r²SCAN run on suolunite (Ca2Si2O5(OH)2·H2O) (Fdd2, orthorhombic) finished: average on-site IFC (Ca) = 127 N/m, average on-site IFC (H) = 219 N/m, average on-site IFC (Si) = 768 N/m, average on-site IFC (O) = 358 N/m
r2SCAN+rVV10 run on Sr2CaP2 (Cmc21) finished: average on-site IFC (Sr) = 64 N/m, average on-site IFC (Ca) = 109 N/m, average on-site IFC (P) = 85 N/m
r²SCAN run on Nb5B6 (Cmmm) finished: average on-site IFC (Nb) = 318 N/m, average on-site IFC (B) = 215 N/m
r²SCAN run on NASICON-type LiTi2(PO4)3 finished: average on-site IFC (Li) = 21 N/m, average on-site IFC (Ti) = 398 N/m, average on-site IFC (P) = 981 N/m, average on-site IFC (O) = 351 N/m
r²SCAN run on ErScS3 (Pnma) finished: average on-site IFC (Er) = 115 N/m, average on-site IFC (Sc) = 149 N/m, average on-site IFC (S) = 118 N/m
r²SCAN run on C40 TaSi2 (P6222) finished: average on-site IFC (Ta) = 299 N/m, average on-site IFC (Si) = 169 N/m
r²SCAN run on Ba2ScIrO6 (Fm-3m) finished: average on-site IFC (Ba) = 105 N/m, average on-site IFC (Sc) = 187 N/m, average on-site IFC (Ir) = 659 N/m, average on-site IFC (O) = 160 N/m
r²SCAN run on BaZn2Si2 (I4/mmm) finished: average on-site IFC (Ba) = 91 N/m, average on-site IFC (Zn) = 64 N/m, average on-site IFC (Si) = 110 N/m
r²SCAN run on Sn2ClF3 (P213) finished: average on-site IFC (Sn) = 140 N/m, average on-site IFC (Cl) = 29 N/m, average on-site IFC (F) = 90 N/m
r²SCAN run on Heusler Co2ZrSn (Fm-3m, cubic) finished: average on-site IFC (Co) = 113 N/m, average on-site IFC (Zr) = 198 N/m, average on-site IFC (Sn) = 174 N/m
r²SCAN run on BaSrPdO3 (C2/m) finished: average on-site IFC (Ba) = 111 N/m, average on-site IFC (Sr) = 116 N/m, average on-site IFC (Pd) = 300 N/m, average on-site IFC (O) = 130 N/m
r²SCAN run on Nd4O4Se3 (Amm2) finished: average on-site IFC (Nd) = 198 N/m, average on-site IFC (O) = 157 N/m, average on-site IFC (Se) = 87 N/m
r2SCAN+U run on V2O3F (Imma, orthorhombic) finished: average on-site IFC (V) = 355 N/m, average on-site IFC (O) = 212 N/m, average on-site IFC (F) = 128 N/m
r2SCAN+rVV10 run on CsCd4P3 (P4/mmm) finished: average on-site IFC (Cs) = 22 N/m, average on-site IFC (Cd) = 73 N/m, average on-site IFC (P) = 96 N/m
r²SCAN run on PtCu7 (Fm-3m, cubic) finished: average on-site IFC (Pt) = 225 N/m, average on-site IFC (Cu) = 115 N/m
r2SCAN+U+rVV10 run on Rb2MnCl6 (Fm-3m) finished: average on-site IFC (Rb) = 28 N/m, average on-site IFC (Mn) = 258 N/m, average on-site IFC (Cl) = 74 N/m